First-principles data

DD-RSH-CAM run on alpha-AlF3 (space group R-3c), Bi on Al's site finished: emission FWHM at 300 K for electron capture in charge state +1 = 1.05 eV
r2SCAN+rVV10//rev-vdW-DF2 run on Ru(CO)5 adsorbed on Al-terminated RuAl(100) precovered with 22.3 Ru per nm², 1.61 nm² cell (remark: the same calculation in rev-vdW-DF2 missed its lab check on clean surfaces; the program warned about an electronic state; an adsorbed state may be short-lived; it may split as it lands; the search may have missed a lower arrangement of the layer) finished: binding energy to the surface (negative if bound) = -6.13 eV, adsorption energy relative to that on the clean surface (positive = destabilized) = -3.83 eV
r2SCAN run on Ru (space group P63/mmc), ordered substitutional alloy with Te occupying 1/16 of the Ru sites, neutral Ru15Te cell of symmetry P-6m2, in tension along [0001], other stresses relaxed (remark: run without spin, though a magnetic state lies lower at the highest stress) finished: lateral strain in the [2-1-10] direction at 11.2% elongation = -2.0 %, lateral strain in the [2-1-10] direction at 12.5% elongation = -2.3 %, lateral strain in the [2-1-10] direction at 15% elongation = -2.7 %
r2SCAN+rVV10 run on Si(100)-(2×1), with one I on each dimer atom, etch step (*Si)2(*SiI)SiI + Br(g) → (*Si)2SiIBr + *SiI• (Br• breaking the Si-Si dimer bond), 1.18 nm² cell (remark: not checked against measurements; includes the strain of a crowded layer; without the halogen atom's spin-orbit coupling) finished: E_ads before reaction (negative = bound) = -0.75 eV
HSE06 on r2SCAN geometries run on amorphous gallium-zinc oxide (5:1 Ga:Zn), O atom (bonded to 3 Ga and 1 Zn at 1.86 to 2.43 Å), defect-free, quenched sample 5 (remark: such values missed their lab check; a learned potential made the glass) finished: NQCC C_Q for ¹⁷O = 2.25 MHz
HSE06+rVV10 on r2SCAN+rVV10 geometries run on one Sc atom on suspended single-layer 1H-WS2 with a vacancy cluster of one W plus its six nearest-neighbour S atoms, where it lands, in a periodic sheet of 74 atoms finished: highest occupied level relative to vacuum on the atom side = -5.96 eV, LUMO energy relative to the vacuum level on the atom's side = -5.11 eV
spin-polarized r2SCAN+rVV10 on geometries relaxed without spin run on a shorted capacitor of tetragonal (P4mm) PbTiO3 (001) between RuO2-ended SrRuO3(001) electrodes, 17 cation planes thick, ending in PbO, cubic perovskite SrRuO3 strained to fit the film, abrupt single-domain model, with La in place of all the outermost cations at its top interface, polarized away from the top interface, reached by spontaneous reversal from the opposite polarity (remark: the same calculation in HSE06 missed its lab check; sensitive to spin; carriers spilled into the film in r2SCAN+rVV10, so barriers and fields reflect a pinned band edge, not the interface) finished: n-type Schottky barrier with polarisation pointing away from the interface = 0.63 eV, electron SBH at the interface on the head side of the polarization vector = -0.11 eV, Φ_p (P pointing away from the interface) = 1.38 eV, hole Schottky barrier height with polarization pointing toward the interface = 2.12 eV
RPBE//r2SCAN+rVV10 run on hydroxylated hexagonal La2O3(0001) at a coverage of 10.0 OH per nm², reaction O-H* + Zr(NEtMe)4 → O-Zr(NEtMe)3* + HNEtMe (first ligand exchange), 1.20 nm² cell (remark: r2SCAN+rVV10 missed its lab check on barriers; crowded by its periodic images; includes a rearrangement after desorption) finished: overall barrier height, largest energy difference between any state and a later, higher one, counting desorption = 1.58 eV
r2SCAN run on amorphous In-Ga-Zn oxide (In:Ga:Zn = 5:1:3), O atom (bonded to 2 In and 2 Zn; 3.65 Å from the defect) at an O vacancy holding one H (charge +1; as H on metal; the missing O was bonded to 2 In and 2 Zn; nearest metals Zn at 1.8 Å, In at 2.2 Å, In at 2.2 Å, Zn at 2.9 Å and Zn at 3.5 Å) (remark: such values missed their lab check; a learned potential made the glass) finished: NQCC C_Q for ¹⁷O = 2.02 MHz, electric-field-gradient (EFG) asymmetry η = 0.89
HSE06+D3(BJ) run on vacant O site near the amorphous Al2O3/monolayer WSe2 interface, 2.5 Å into the amorphous Al2O3 from interface 2, at a site bonded to 3 Al (remark: one site in one model; not converged with the cell's size; a lower structure may be missing; this method missed its lab check) finished: U_eff = E(q+1) + E(q−1) − 2E(q) at q = +1 = -1.08 eV
G0W0@ωB97X-D3(BJ)//ωB97X-D3(BJ) run on gaseous CF3CHO, name: trifluoroacetaldehyde (remark: not checked against measurements) finished: binding energy of the occupied level numbered 9 from the HOMO, degenerate sets counted once = 21.0 eV, binding energy of the occupied level numbered 10 from the HOMO, degenerate sets counted once = 22.6 eV, binding energy of the occupied level numbered 11 from the HOMO, degenerate sets counted once = 25.3 eV, binding energy of the occupied level numbered 12 from the HOMO, degenerate sets counted once = 34.1 eV, binding energy of the occupied level numbered 13 from the HOMO, degenerate sets counted once = 39.0 eV
DD-PBE0 on r2SCAN geometries run on additional Be atom in F-doped silica glass (SiOF) with 7% F, Fermi level at mid-gap (remark: not checked against measurements; the glass is a bond-switching model; no lower charge was tried) finished: thermodynamically stable charge state = 2 e
RPBE//rev-vdW-DF2 run on reaction Si2Cl6* → 2 SiCl3* on Si-terminated IrSi(011) (axes b < a < c) precovered with 3.8 PF3 per nm², 1.57 nm² cell (remark: only an estimate, as no saddle converged; the reactant is unbound in this method, so this means little) finished: E_a from the adsorbed reactant = 4.61 eV
HISS run on SiO2 on (001) silicon, Si dangling bond (backed by three Si, a centre of the Pb family) with added H near the interface, 1.0 Å into the Si from interface 1 (remark: one site in one model; a lower structure may be missing; the same calculation in HSE06 missed its lab check) finished: defect passivation energy with chemical potentials set by H2 molecules (Fermi energy at Si midgap, negative if exothermic) = -1.28 eV
r2SCAN+rVV10 run on α-cristobalite SiO2(101) with 4.9 single silanols per nm², Ru atom (in HORu; bonded to O, and to 2 O of the surface) of the adsorbed product of the step O-Ru(EtCp)* + H2O + H2O → O-Ru(OH)* + EtCpH + H2O (earlier: Ru(EtCp)(dmpd) binds at O-H and loses dmpd as Hdmpd; dmpd = 2,4-dimethylpentadienyl), coverage 0.61 per nm² (remark: the product may have lower forms) finished: internuclear distance of the ruthenium-oxygen bond = 1.95 Å, d_min(Ru_ads–O_surf) = 1.96 Å, distance from Ru to the farthest surface O atom bonded to it = 2.47 Å, vertical distance above the highest heavy atom of the adsorbate-free surface = 0.7 Å
r2SCAN+rVV10 run on β-Si3N4 (10-10) facet taken from the bare state to a loading of 6.8 adsorbed HBr per nm², 1.32 nm² cell (remark: a rebuilt layer, which a real surface needn't reach; from a provisional projection) finished: bond-averaged Br-Si ICOHP for added Br atoms with Si coordination number 1 = -6.41 eV, mean ICOBI per Br–Si bond, added Br with 1 Si neighbours = 0.86